formula & space group & system & theory & remark & result \\
\hline
β-palladium monohydride & - & r2SCAN structure & PBEsol + Boltzmann transport with a constant mean free path & the same calculation in r2SCAN missed its lab check; the lattice has imaginary phonons at 295 K in one or more functionals & 295 K ordinary Hall coeff. (low field, − for electrons, + for holes) -0.270 ×10⁻¹⁰ m³/C \\
dissociative electron attachment to gas-phase PtCl2(CO)2 yielding Cl⁻ and PtCl(CO)2 & - & - & r2SCAN-D4//ωB97X-D3(BJ) & not checked against measurements & thermochemical threshold at 0 K -0.20 eV \\
rhenium & No. 194 & Cd on Re's site at the I2 stacking fault on (0001) & r²SCAN & - & Q_Bader(Cd), site nearest the fault plane 0.11 e; nearest-neighbour distance of Cd at the site closest to the fault plane 2.815 Å; cadmium Bader net charge away from the fault (bulk-like site) 0.03 e; dNN(Cd) far from the fault 2.786 Å; ΔV_rel at a site remote from the fault plane 2.9 Å^3 \\
reaction Al(dmap)I2* → AlI2* + dmap* on Al/Ni-terminated NiAl(110) & - & dmap: 1-dimethylamino-2-propoxide & optB88-vdW//rev-vdW-DF2 & this method puts whole depositions too far uphill; a bond is so stretched that an adsorbate may be little more than its pieces & reaction energy for separately adsorbed reactants and products 0.45 eV \\
rutile titanium(IV) oxide & - & vacancy–hydrogen defect pair (V_O–H_i), charge +1, C2v symmetry & r²SCAN & the perfect host has unstable modes in r2SCAN; the H fills the vacancy & average H–Ti bond length (3 bonds of the defect H, 78-site supercell, single k-point) 2.100 Å; total spin magnetic moment 0 Bohr magnetons \\
indium gallium zinc oxide & No. 10 & nitrogen at an interstitial site, Ga and Zn ordered in rows, charge +1, spin 1, about Cs symmetry, nucleus: O with 1 Ga at 1.93 Å and 3 In at 2.19 to 2.23 Å, 2.66 Å from the atom with the most spin & HSE06 & this charge is never the stable one & p-orbital spin population in the atom's PAW sphere 0.031 electrons \\
C2H5* → C2H4* + H* on the Al-terminated Al3Ti(110) surface & - & - & r2SCAN+rVV10//rev-vdW-DF2 & the same calculation in rev-vdW-DF2 missed its lab check & reaction barrier measured from the adsorbed reactant 1.33 eV \\
diamond cubic elemental silicon & - & titanium at an interstitial site, in its lowest form at each charge & HSE06 & - & relaxation volume ΔV_rel of the +1 charge state, Fermi energy at the valence band edge 8.8 Å^3; defect relaxation volume in charge state +1 at EF = E_CBM 6.0 Å^3; linear strain dependence of the formation energy under in-plane biaxial tension on (001), defect charge +1, Fermi level pinned at the valence band edge -68 meV/%; dE^f/dε under [110] uniaxial tension, charge state +1, EF = EV -32 meV/% \\